First-principles data

Q: What does r2SCAN+D3(BJ) give for Ti6P3Se4S2 in C2/m?
A: The average nearest-neighbor distance at the 6-coordinate Ti site is 2.488 angstrom.